DFT results

Crystal  Space group  Theory  Remark  Piezoelectric strain coefficient (d34) [pC/N]  Piezoelectric strain coefficient (d36) [pC/N]
V4SiSe4S4  F-43m  r2SCAN+U and PBEsol+U  signs depend on the cell's orientation  -1.7  2.7